When CoPtCu (space group Imm2) is calculated with DFT-PBEsol, the electron spin polarization in an energy window around EF is -64.06 % and the largest on-site spin moment is 1.775 Bohr magnetons.